DFT results

CaZnV2O6 [P-1] / r2SCAN+U shifted to the HSE06 gap / zero-frequency electronic refractive index: 2.04 / ε_inf: 4.16 / real part of the complex refractive index at 589 nm: 2.18 / long-wavelength birefringence: 0.092 / birefringence at 589 nm: 0.181 / direct absorption edge (α = 1 μm⁻¹): 2.53 eV
C13H17FO3S [P21] / r2SCAN+rVV10 shifted to the HSE06 gap / zero-frequency electronic refractive index: 1.66 / ε_inf: 2.77 / real part of the complex refractive index at 589 nm: 1.69 / long-wavelength birefringence: 0.147 / birefringence at 589 nm: 0.169 / reciprocal dispersive power: 33
Cs2AgVSe4 [Fddd] / r2SCAN+rVV10 shifted to the HSE06 gap / zero-frequency electronic refractive index: 2.32 / ε_inf: 5.37 / real part of the complex refractive index at 589 nm: 2.70 / long-wavelength birefringence: 0.137 / birefringence at 589 nm: 0.180 / direct absorption edge (α = 1 μm⁻¹): 2.25 eV
Tl3In3CrBr8 [C2/m] / r2SCAN+U+rVV10 shifted to the HSE06 gap / zero-frequency electronic refractive index: 2.12 / ε_inf: 4.49 / real part of the complex refractive index at 589 nm: 2.24 / long-wavelength birefringence: 0.048 / birefringence at 589 nm: 0.052 / direct absorption edge (α = 1 μm⁻¹): 2.36 eV
KGaBiH [P3m1] / r2SCAN+rVV10 shifted to the HSE06 gap / zero-frequency electronic refractive index: 3.47 / ε_inf: 12.1 / real part of the complex refractive index at 589 nm: 3.23 / long-wavelength birefringence: 1.442 / birefringence at 589 nm: 0.829 / direct absorption edge (α = 1 μm⁻¹): 0.46 eV
Sc2UO6 [P42/mnm] / r2SCAN shifted to the HSE06 gap / zero-frequency electronic refractive index: 2.10 / ε_inf: 4.43 / real part of the complex refractive index at 589 nm: 2.16 / long-wavelength birefringence: 0.123 / birefringence at 589 nm: 0.129 / reciprocal dispersive power: 27
Sr3(SH)4S [P-3m1] / r2SCAN+rVV10 shifted to the HSE06 gap / zero-frequency electronic refractive index: 1.86 / ε_inf: 3.46 / real part of the complex refractive index at 589 nm: 1.91 / long-wavelength birefringence: 0.011 / birefringence at 589 nm: 0.021 / reciprocal dispersive power: 24
Mn3Cr3O8 [C2/m] / r2SCAN+U shifted to the HSE06 gap / zero-frequency electronic refractive index: 2.14 / ε_inf: 4.56 / real part of the complex refractive index at 589 nm: 2.22 / long-wavelength birefringence: 0.100 / birefringence at 589 nm: 0.139 / direct absorption edge (α = 1 μm⁻¹): 2.91 eV
C8H9BrOS [P-1] / r2SCAN+rVV10 shifted to the HSE06 gap / zero-frequency electronic refractive index: 1.75 / ε_inf: 3.08 / real part of the complex refractive index at 589 nm: 1.78 / long-wavelength birefringence: 0.086 / birefringence at 589 nm: 0.095 / reciprocal dispersive power: 42
RbAg5Cl8 [P-1] / r2SCAN+rVV10 shifted to the HSE06 gap / zero-frequency electronic refractive index: 4.35 / ε_inf: 18.9 / real part of the complex refractive index at 589 nm: 1.21 / long-wavelength birefringence: 2.806 / birefringence at 589 nm: 1.230 / direct absorption edge (α = 1 μm⁻¹): 0.57 eV
Cs2NaRhI6 [Fm-3m] / r2SCAN+rVV10 shifted to the HSE06 gap / zero-frequency electronic refractive index: 2.24 / ε_inf: 5.02 / real part of the complex refractive index at 589 nm: 2.94 / direct absorption edge (α = 1 μm⁻¹): 2.06 eV / calculated absorption onset relative to the band gap: 0.64 eV / direct absorption edge (α = 10 μm⁻¹): 2.24 eV
Li4FeGeO6 [C2] / r2SCAN+U shifted to the HSE06 gap / zero-frequency electronic refractive index: 2.18 / ε_inf: 4.74 / real part of the complex refractive index at 589 nm: 2.07 / long-wavelength birefringence: 0.327 / birefringence at 589 nm: 0.681 / direct absorption edge (α = 1 μm⁻¹): 1.82 eV
OsBr4 [Pbca] / r2SCAN+rVV10 shifted to the HSE06 gap / zero-frequency electronic refractive index: 3.08 / ε_inf: 9.50 / real part of the complex refractive index at 589 nm: 2.50 / long-wavelength birefringence: 0.935 / birefringence at 589 nm: 1.056 / direct absorption edge (α = 1 μm⁻¹): 0.98 eV
AgGaTeSe [I212121] / r2SCAN+rVV10 shifted to the HSE06 gap / zero-frequency electronic refractive index: 2.87 / ε_inf: 8.22 / real part of the complex refractive index at 589 nm: 3.25 / long-wavelength birefringence: 0.021 / birefringence at 589 nm: 0.090 / direct absorption edge (α = 1 μm⁻¹): 1.41 eV
ZnAl2SeS3 [P1] / r2SCAN shifted to the HSE06 gap / zero-frequency electronic refractive index: 2.24 / ε_inf: 5.00 / real part of the complex refractive index at 589 nm: 2.32 / long-wavelength birefringence: 0.014 / birefringence at 589 nm: 0.018 / reciprocal dispersive power: 21
C20H28Cd3N2O20 [P-1] / r2SCAN+rVV10 shifted to the HSE06 gap / zero-frequency electronic refractive index: 1.72 / ε_inf: 2.96 / real part of the complex refractive index at 589 nm: 1.76 / long-wavelength birefringence: 0.275 / birefringence at 589 nm: 0.310 / reciprocal dispersive power: 25
CsCl-type TlI / r2SCAN shifted to the HSE06 gap+SOC / zero-frequency electronic refractive index: 2.65 / ε_inf: 7.01 / real part of the complex refractive index at 589 nm: 3.02 / direct absorption edge (α = 1 μm⁻¹): 2.23 eV / calculated absorption onset relative to the band gap: 0.92 eV / direct absorption edge (α = 10 μm⁻¹): 2.82 eV; vs expt.: refractive index = 2.72 (CsCl type, at 650 nm, approximate); TlI (Cmcm): electronic permittivity = 7.7 (square of refractive index, labelled sodium D line)
CaZn2P2 [P-3m1] / r2SCAN shifted to the HSE06 gap / zero-frequency electronic refractive index: 3.02 / ε_inf: 9.12 / real part of the complex refractive index at 589 nm: 3.38 / long-wavelength birefringence: 0.002 / birefringence at 589 nm: 0.015 / direct absorption edge (α = 1 μm⁻¹): 2.62 eV
AuSbF6 [Fm-3m] / r2SCAN shifted to the HSE06 gap+SOC / zero-frequency electronic refractive index: 1.55 / ε_inf: 2.39 / real part of the complex refractive index at 589 nm: 1.65 / direct absorption edge (α = 1 μm⁻¹): 1.87 eV / calculated absorption onset relative to the band gap: 0.15 eV / direct absorption edge (α = 10 μm⁻¹): 4.41 eV
Tl2Ag2UTe4 [C2/m] / r2SCAN+rVV10 shifted to the HSE06 gap / zero-frequency electronic refractive index: 3.20 / ε_inf: 10.2 / real part of the complex refractive index at 589 nm: 3.77 / long-wavelength birefringence: 0.156 / birefringence at 589 nm: 0.175 / direct absorption edge (α = 1 μm⁻¹): 1.41 eV
C12H22O4 [P-1] / r2SCAN+rVV10 shifted to the HSE06 gap / zero-frequency electronic refractive index: 1.58 / ε_inf: 2.49 / real part of the complex refractive index at 589 nm: 1.59 / long-wavelength birefringence: 0.008 / birefringence at 589 nm: 0.008 / reciprocal dispersive power: 75
Ba2PaSb3 [C2/m] / r2SCAN+rVV10 shifted to the HSE06 gap / zero-frequency electronic refractive index: 3.63 / ε_inf: 13.2 / real part of the complex refractive index at 589 nm: 3.20 / long-wavelength birefringence: 0.228 / birefringence at 589 nm: 0.183 / direct absorption edge (α = 1 μm⁻¹): 1.13 eV
K3Hg2Cl2F5 [I4/mmm] / r2SCAN shifted to the HSE06 gap / zero-frequency electronic refractive index: 1.64 / ε_inf: 2.68 / real part of the complex refractive index at 589 nm: 1.67 / long-wavelength birefringence: 0.075 / birefringence at 589 nm: 0.082 / reciprocal dispersive power: 30
Li4V(BO3)2 [Pnnm] / r2SCAN+U shifted to the HSE06 gap / zero-frequency electronic refractive index: 1.66 / ε_inf: 2.77 / real part of the complex refractive index at 589 nm: 1.68 / long-wavelength birefringence: 0.066 / birefringence at 589 nm: 0.069 / reciprocal dispersive power: 55
C6H6ClN3O2 [Pc] / r2SCAN+rVV10 shifted to the HSE06 gap / zero-frequency electronic refractive index: 1.78 / ε_inf: 3.17 / real part of the complex refractive index at 589 nm: 1.83 / long-wavelength birefringence: 0.453 / birefringence at 589 nm: 0.510 / reciprocal dispersive power: 22
ordered AgTe1.5S0.5 [Cc] / r2SCAN+rVV10 shifted to the HSE06 gap / zero-frequency electronic refractive index: 5.14 / ε_inf: 26.4 / real part of the complex refractive index at 589 nm: 3.71 / long-wavelength birefringence: 0.826 / birefringence at 589 nm: 0.939 / direct absorption edge (α = 1 μm⁻¹): 0.80 eV
C12H7N2O7Pr [Cc] / r2SCAN+rVV10 shifted to the HSE06 gap / zero-frequency electronic refractive index: 1.93 / ε_inf: 3.73 / real part of the complex refractive index at 589 nm: 2.05 / long-wavelength birefringence: 0.505 / birefringence at 589 nm: 0.657 / reciprocal dispersive power: 8.1
RbHgFe2Br8 [P-1] / r2SCAN+U+rVV10 shifted to the HSE06 gap / zero-frequency electronic refractive index: 1.97 / ε_inf: 3.87 / real part of the complex refractive index at 589 nm: 2.07 / long-wavelength birefringence: 0.033 / birefringence at 589 nm: 0.127 / direct absorption edge (α = 1 μm⁻¹): 1.92 eV
Cs2TcI6 [Fm-3m] / r2SCAN+rVV10 shifted to the HSE06 gap / zero-frequency electronic refractive index: 2.30 / ε_inf: 5.30 / real part of the complex refractive index at 589 nm: 2.89 / direct absorption edge (α = 1 μm⁻¹): 2.11 eV / calculated absorption onset relative to the band gap: 0.31 eV / direct absorption edge (α = 10 μm⁻¹): 2.35 eV
Ba2Si3O8 [P21] / r2SCAN shifted to the HSE06 gap / zero-frequency electronic refractive index: 1.62 / ε_inf: 2.64 / real part of the complex refractive index at 589 nm: 1.64 / long-wavelength birefringence: 0.022 / birefringence at 589 nm: 0.023 / reciprocal dispersive power: 67; vs expt.: Ba2Si3O8 (P21/c): refractive index = 1.62 (at 589 nm, least principal value)
monoclinic AlNbO4 [C2/m] / r2SCAN shifted to the HSE06 gap / zero-frequency electronic refractive index: 1.97 / ε_inf: 3.88 / real part of the complex refractive index at 589 nm: 2.01 / long-wavelength birefringence: 0.076 / birefringence at 589 nm: 0.080 / reciprocal dispersive power: 34
BaZnH4 [I41/amd] / r2SCAN shifted to the HSE06 gap / zero-frequency electronic refractive index: 2.01 / ε_inf: 4.05 / real part of the complex refractive index at 589 nm: 2.09 / long-wavelength birefringence: 0.010 / birefringence at 589 nm: 0.015 / reciprocal dispersive power: 17